Computed values

cubic ZrRu3C (#221) (applied [001]–[110] shear of +4.5%) was studied in PET-OMAD-S (machine-learned potential), where its E(ε) − E(0) equals 12.58 meV/atom and its shear stress component equals 6.725 GPa. MgCdZn4O6 (Cm) (-1.6% uniaxial strain along [010]) was studied in SevenNet-l3i5+D3(BJ) (machine-learned potential), where its E(ε) − E(0) equals 1.011 meV/atom and its axial stress under uniaxial loading (tensile positive) equals -1.589 GPa. α-BeCl2 (Ibam) (+3% uniaxial strain along [001]) was studied in PET-OMAD-S+D3(BJ) (machine-learned potential), where its E(ε) − E(0) equals 4.149 meV/atom and its axial stress under uniaxial loading (tensile positive) equals 2.130 GPa. Within MACE-MPA-0 (machine-learned potential), monoclinic ordered Mg0.5Zn0.5O (#12) (uniaxial strain ∥ [100]: -1.2%) is found to have an E(ε) − E(0) of 1.121 meV/atom and an axial stress under uniaxial loading (tensile positive) of -3.018 GPa.